crystal; space group; method; calculated bandgap [eV]
FrMnCmSe₃; Cmcm; HSE06; 2.94